{"compound": "the reaction SiH2Cl* → SiH2* + Cl* on Si-terminated Mo5Si3(110)", "method": "harmonic transition-state theory on optB88-vdW//rev-vdW-DF2", "remark": "the same calculation in rev-vdW-DF2 missed its lab check on barriers", "log10 of the forward rate constant in s⁻¹ (200 °C)": 3.5, "log10 of the forward rate constant in s⁻¹ (300 °C)": 5.2, "log10 of the forward rate constant in s⁻¹ (400 °C)": 6.4, "log10 of the backward rate constant in s⁻¹ (300 °C, per site at unit coverages)": 3.6}
{"compound": "gaseous [LaI3]2", "method": "PBE0-D3(BJ)", "shortest La-I distance (centre to ligand) [Å]": 2.940, "longest La-I distance (centre to ligand) [Å]": 3.434, "intrinsic atomic orbital charge on the central La [e]": 0.78, "Bader charge on the central La [e]": 1.90, "distance between the two central atoms [Å]": 4.066}
{"compound": "an isolated pair of neutral O and Os atoms", "system": "lowest electronic state found, head-on collision, by centre-of-mass energy", "method": "scalar-relativistic LDA", "remark": "not checked against measurements; lacks spin-orbit coupling, which matters here", "distance of closest approach (at 1 eV) [Å]": 1.253, "distance of closest approach (at 3 eV) [Å]": 1.227, "distance of closest approach (at 10 eV) [Å]": 1.157, "distance of closest approach (at 30 eV) [Å]": 1.039, "distance of closest approach (at 100 eV) [Å]": 0.858}
{"compound": "Si(OH)(OtBu)3 adsorbed on hydroxylated α-Al2O3(0001), with 15.3 bridging OH per nm²", "system": "molecular adsorption, coverage 0.73 nm⁻²", "method": "rev-vdW-DF2//r²SCAN+rVV10", "remark": "not checked against measurements", "adsorption energy (negative if bound) [eV]": -1.40}
{"compound": "amorphous InGaZnO4 of low density (4.75 g/cm³)", "system": "Ga atom (bonded to 4 O; 3.56 Å from the defect) at interstitial H (charge +1; as a hydroxyl; nearest metals In at 2.6 Å, In at 2.6 Å, In at 3.0 Å, Ga at 3.0 Å and Zn at 3.3 Å)", "method": "DFT (r2SCAN)", "remark": "such values missed their lab check; a learned potential made the glass; the sign means little, as η is near 1", "quadrupole coupling C_Q of ⁷¹Ga [MHz]": 15.2, "field-gradient asymmetry η": 0.98}
{"compound": "hydroxylated (0001) surface of α-quartz SiO2 with 9.7 geminal Si-OH groups per nm²", "system": "etch step (*O)2Si(OH)2 + HCOOH(g) → (*O)Si(OCHO)(OH)2 + *OH (HCOOH breaking the Si-O back bond), computational cell spanning 1.44 nm² in the surface plane", "method": "r²SCAN+rVV10", "remark": "charges from the smooth valence density", "total Bader charge of the atoms that came from the gas (at the transition state) [e]": -0.11, "total Bader charge of the atoms that came from the gas (with the products adsorbed) [e]": -0.12}
{"compound": "pseudomorphic Ta on Ti(0001)", "method": "DFT (PBEsol)", "remark": "the same calculation in r2SCAN+rVV10 missed its lab check on wetting; the slab's magnetism may be an artefact", "energy per atom to add monolayer 1 from the unstrained bulk metal (negative if it wets) [eV]": 0.35, "energy per atom to add monolayer 2 from the unstrained bulk metal [eV]": 0.08, "change in surface energy from the first monolayer, against the bulk metal [J/m²]": 0.77, "binding energy per atom of the first monolayer against free atoms (positive if bound) [eV]": 8.58, "energy per atom to bury the first monolayer under the substrate's top layer [eV]": -0.17}
{"compound": "rutile germanium(IV) oxide", "space_group": "P42/mnm", "system": "Cu-for-Ge substitution, lowest-energy configuration for each charge state", "method": "DD-r²SCAN", "remark": "not checked against measurements", "relaxation volume (charge 0) [Å³]": 3.1}
{"compound": "Mo(cyclo[CCHCHCHCH]) adsorbed on Si-terminated hexagonal MoSi2(10-11)", "method": "rev-vdW-DF2", "shortest bond from adsorbate Mo to surface Si [Å]": 2.46, "shortest bond from adsorbate Mo to surface Mo [Å]": 2.86, "shortest bond from adsorbate C to surface Si [Å]": 1.87, "longest Mo-C bond length within the adsorbate [Å]": 2.37, "longest C-C bond length within the adsorbate [Å]": 1.46}
{"compound": "gaseous TaCl4(NEt2)", "system": "name: tetrachloro(diethylamido)tantalum", "method": "ωB97M-V without VV10//ωB97X-D3(BJ)", "remark": "not checked against measurements", "mean static electronic polarizability [Å³]": 23.7}
{"compound": "gas-phase reaction ZnBr2 + HF → ZnFBr + HBr", "method": "transition-state theory on PBE0-D3(BJ)", "remark": "not checked against measurements; the saddle lies below the separated products; the barrier from the reactants' complex may be much higher", "log10 of the rate per molecule in s⁻¹ under 100 Pa of the co-reactant (200 °C)": -1.5, "log10 of the rate per molecule in s⁻¹ under 100 Pa of the co-reactant (300 °C)": -0.3, "log10 of the rate per molecule in s⁻¹ under 100 Pa of the co-reactant (400 °C)": 0.4}
{"compound": "a free-standing (-111) film of 8 cation layers cut from monoclinic (P21/c) HfO2", "system": "in-plane lattice relaxed, with areas as cut, bare", "method": "one-shot HSE06 on r²SCAN+rVV10 orbitals and geometries", "remark": "this method missed its lab check; the k-mesh can miss a band edge", "ionisation energy (from the bulk band edge, mean of both faces) [eV]": 8.02}
{"compound": "hcp Ru(0001) / 4 atomic planes of CsCl-type NiAl(110) / hcp Ru(0001) junction", "system": "layers bottom-up, 13:7:13 surface cells, max. strain 1.5%, close-packed directions parallel", "method": "DFT (r2SCAN)", "remark": "this method missed its lab check; an idealized interface", "work of adhesion (between the NiAl and the upper Ru) [J/m²]": 4.13}
{"compound": "gaseous InMeI2", "system": "name: diiodo(methyl)indium", "method": "ωB97M-V without VV10//ωB97X-D3(BJ)", "dipole moment [D]": 2.61}
{"compound": "a vacancy of Se beside a vacancy of Se in the same plane in free-standing monolayer InSe", "method": "dielectric-dependent range-separated hybrid r²SCAN", "remark": "such values missed their lab check", "transition level above valence band (+2/+1) [eV]": 0.58, "transition level below conduction band (+2/+1) [eV]": 2.60, "transition level relative to the vacuum level (+2/+1) [eV]": -6.36, "transition level above valence band (+1/0) [eV]": 0.97, "transition level below conduction band (+1/0) [eV]": 2.21, "transition level relative to the vacuum level (+1/0) [eV]": -5.98}
{"compound": "isolated neutral Mg–Au atom pair", "system": "lowest-lying state found, rV(r)/(Z_1Z_2) in atomic units", "method": "scalar-relativistic r²SCAN", "remark": "not checked against measurements", "screening function (0.6 Å apart)": 0.0343, "screening function (0.7 Å apart)": 0.0237, "screening function (0.8 Å apart)": 0.0167, "screening function (0.9 Å apart)": 0.0119, "screening function (1 Å apart)": 0.00855, "screening function (1.1 Å apart)": 0.00605}